formula  symmetry  case  theory  Curie temperature from energy mapping [K]  experiment
Rb2CrBr2Cl2  Cmce  -  r²SCAN+rVV10 fit to orders, Monte Carlo  201  -
calcite-type VBO3  R-3c  -  r²SCAN+U fit to orders, Monte Carlo  57  Curie temperature = 32.5 K (calcite type)
chromium tungsten oxide Cr3WO8  P2  transition: Curie  r²SCAN+U fit to orders, Monte Carlo  198  -
strontium cobalt iron oxide SrCoFeO4  Cc  transition: Curie  r²SCAN fit to orders, Monte Carlo  960  -
RbCrF3  C2/c  transition: Curie  r²SCAN+U fit to orders, Monte Carlo  76  -
actinium cobalt manganese oxide Ac2CoMnO6  C2/m  -  r²SCAN+U fit to orders, Monte Carlo  361  -
CoFe4GaO8  P2/m  transition: Curie  r²SCAN+U fit to orders, Monte Carlo  196  -
Co2Mn3F10  C2/m  transition: Curie  r²SCAN+U fit to orders, Monte Carlo  52  -
CrMoO(PO4)  C2/c  transition: Curie  r²SCAN+rVV10 fit to orders, Monte Carlo  306  -
rubidium palladium chromium fluoride RbPdCrF6  Pnma  -  r²SCAN+U fit to orders, Monte Carlo  73  -
CrF2  P21/c  -  r²SCAN+U fit to orders, Monte Carlo  32  -
Fe8Si3O16  P1  transition: Curie  r²SCAN+U fit to orders, Monte Carlo  340  -
sodium iron oxide Na3Fe5O8  P-4  transition: Curie  r²SCAN+U fit to orders, Monte Carlo  531  -
NaCrF6  R-3  -  r²SCAN+U fit to orders, Monte Carlo  3  -
V3O5  P2/c  transition: Curie  r²SCAN+U fit to orders, Monte Carlo  141  -
Ni3Mn2TeO8  R-3m  transition: Curie  r²SCAN+U fit to orders, Monte Carlo  82  -